Formula, Space group, System, Method, Result
GaTi₂SiN₅, "P4/nmm, no. 129", -, r2SCAN, magnetic moment per atom 0.00 Bohr magnetons per atom
Ba5SrAuScHf2Ti2O18, I-4m2, -, r2SCAN, shear modulus of elasticity 101 GPa; Young's modulus of elasticity 252 GPa
Y₃Rh₂Ge, "Cmcm, no. 63", -, r2SCAN, E_hull (compound itself excluded from the hull) 56 meV/atom; density of states at the Fermi level 0.61 per eV per atom
ZrTi2Fe2Rh3Sn3, P3m1, -, r2SCAN, volume per atom 16.7 A^3/atom
Na₂BeO₂, "Ibam, no. 72", compare: mixture, PBEsol, PBEsol band gap 3.66 eV
NiRuO₃(OH), "Pm, no. 6", -, r2SCAN+U, B0 149 GPa
CoScVS4, P4122, -, r2SCAN+rVV10, volume per atom 18.6 A^3/atom
NbRe2Rh5, Pmmn, (001) surface, r2SCAN, work function 4.44 eV
Y₃BiO₆, "P1, no. 1", -, r2SCAN+rVV10, theoretical direct band gap 2.86 eV
FeTiN, "P4/nmm, no. 129", -, r2SCAN, shear modulus of elasticity 143 GPa; Young's modulus of elasticity 352 GPa
AgInZrTe4, C2, -, r2SCAN+rVV10, formation energy -0.49 eV per atom
La₂CoAs₄, "Pm, no. 6", -, r2SCAN, B0 74 GPa